Computed values

LT-TiPtGe / DSH / calculated largest gap near E_F: 1.394 eV / calculated energy of the lowest unoccupied state relative to the highest occupied state: 1.394 eV
Pt₃TiNi₂Al₉ [R3] / r2SCAN meta-GGA / average volume per atom: 15.7 A^3/atom
LaFAt2 [R3m], sheet, 4 layers / DFT-LDA (remark: doubtful: the result may have an error that comes from the set-up or the analysis) / ionization potential: 5.88 eV
Hf₂Ti₂P₅ [C2/m] / r2SCAN meta-GGA / R(589 nm): 45.22 % / 589 nm refractive index: 3.165 / extinction coefficient k at 589 nm: 2.401 / 193 nm refractive index: 1.702 / extinction coefficient k at 193 nm: 2.125
ZrTiN [C2/m], neutral N-site vacancy (V_N), 36-atom simulation cell, with respect to the elemental phases / vdW-DF2 (remark: doubtful: it includes the strain energy of another functional's geometry) / E_f: 4.08 eV
Ni5Ge [Cmmm] / HSE06 hybrid DFT (remark: doubtful: it includes the strain energy of another functional's geometry) / E_f: -0.19 eV/atom
CuNiAl₃ [Cmcm] / DFT (PBEsol) / average volume per atom: 13.2 A^3/atom
VZn₈ [I4/mmm] / DFT (PBEsol) / average volume per atom: 13.7 A^3/atom
LaScLu₂S₆ [Pmn2₁] / r2SCAN meta-GGA (remark: doubtful) / electron effective mass m*: 2.26 m_e
KNaTl₂O₂(010) surface [Cm], 3.5-Å-thick slab / HSE06 hybrid DFT / calculated direct gap E_g,dir: 2.510 eV
MnCo3Ga2 [Cmmm], (010) surface, 5.9 Å film / HSE06 hybrid DFT (remark: doubtful) / work function: 4.63 eV
SrRh₂Sn₂(100) surface [P4/nmm], 9.0-Å-thick slab / DFT-LDA / density of states N(E) averaged over approximately E_F ± 0.2 eV: 0.631 states/eV per atom
AgCuZn₂(100) surface [I4̄m2], 3.7-Å-thick slab / SCAN+rVV10 (remark: doubtful) / density of states N(E) averaged over approximately E_F ± 0.2 eV: 0.438 states/eV per atom
Sr₂NiCuP₂(112̄0) surface [P6̄m2], 5.9-Å-thick slab / PET-OMat-S (machine-learned potential) / surface formation energy: 0.92 J m⁻²
Ir2PtNiAl4 [P4mm], neutral Ni-on-Ir antisite (8-fold site), 32-atom cell / r2SCAN meta-GGA / density of states N(E) averaged over approximately E_F ± 0.4 eV: 0.298 states/eV per atom
NiAuAgIn₂ [P3m1], neutral In-site vacancy (V_In) (next to 3 Ag, 3 Au, 3 In and 2 Ni), 30-atom simulation cell, with respect to the elemental phases / r2SCAN+SOC (remark: doubtful: it includes the strain energy of another functional's geometry) / E_f: 1.21 eV
YHBrI, neutral Br vacancy in a sheet, 36-atom cell / HSE06 hybrid DFT (remark: doubtful: differences from other cells or methods may come from unequal k-meshes, smearings or other settings) / highest spin magnetic moment among all atomic sites: 0.058 Bohr magnetons
Co₂Pd₃Mn₄ [C2/m] / optB88-vdW (remark: doubtful: it includes the strain energy of another functional's geometry) / E_f: 0.09 eV/atom
ZnSiO₃ ilmenite(112̄0) surface, 4.8-Å-thick slab / HSE06 hybrid DFT / E_vac − E_CBM: 3.39 eV
BeCdZn2S4 [R3m], neutral Cu interstitial, 32-atom cell / HSE06 hybrid DFT (remark: doubtful) / cell spin magnetic moment: 0.485 Bohr magnetons / highest spin magnetic moment among all atomic sites: 0.068 Bohr magnetons
PdNi₃GeSi₃ [Pm] / DFT (PBEsol) / density of states N(E) averaged over approximately E_F ± 0.4 eV: 0.301 states/eV per atom
TaN [P-62m], Ce substituting for Ta (3-fold site), 1 in 18 / r2SCAN meta-GGA / unit-cell edge length a: 5.235 Å / c-axis lattice parameter: 2.920 Å / mean distance between the dopant and its 3 nearest neighbours: 2.206 Å / volumetric strain based on volume per atom: 1.690 %
Y₃ScIn₄N₈ [Cm], Pb atom occupying an In lattice site (Pb_In) (site 3 of 4), 1 out of 8 / MS-B86bl (remark: doubtful: it includes the strain energy of another functional's geometry) / energy of substitution: 1.83 eV
Ag₂MnCr₂S₆(010) surface [C2/m], 10.2-Å-thick slab / HISS / E_vac − E_CBM: 4.81 eV
Ta₃Mo₃C₄ [P4mm] / PET-OMat-S (machine-learned potential) / G_H: 111.1 GPa / Hill-averaged Young's modulus: 293.2 GPa / elastic constant C11: 427.7 GPa / elastic constant C12: 208.0 GPa / elastic constant C13: 189.6 GPa / elastic constant C33: 416.6 GPa
1T-PdSe₂ [P3̄m1], Pt atom occupying a Pd lattice site (Pt_Pd), 1 out of 9 / r2SCAN+rVV10 / energy of substitution: -0.34 eV
In₇GaSe₄S₄ [P1], neutral In-site vacancy (V_In) (site 2 of 7), 32-atom simulation cell / HSE06+D3(BJ) / calculated largest gap near E_F: 0.963 eV / calculated energy of the lowest unoccupied state relative to the highest occupied state: 0.000 eV / highest spin magnetic moment among all atomic sites: 0.199 Bohr magnetons
Au₄InSnSb₂(100) surface [I4/mmm], 5.6-Å-thick slab / MS-B86bl (remark: doubtful) / density of states N(E) averaged over approximately E_F ± 0.2 eV: 0.529 states/eV per atom
AgZnGaSe₃(010) surface [Cm], 4.0-Å-thick slab / N12-SX (remark: doubtful: this k-mesh is coarse for a metal) / E_vac − E_CBM: 3.09 eV
Pd₃Au₂In₂ [R3̄m] / HSE12s / density of states N(E) averaged over approximately E_F ± 0.4 eV: 0.273 states/eV per atom
ZrAg₄(110) surface [I4/m], 4.6-Å-thick slab / DFT-LDA / calculated E_g: 0.00 eV
Ir₄PtAl₅ [P4/mmm], Si atom occupying an Al lattice site (Si_Al) (next to 8 Ir), 1 out of 20 / r2SCAN+SOC (remark: doubtful: it includes the strain energy of another functional's geometry) / energy of substitution: 1.26 eV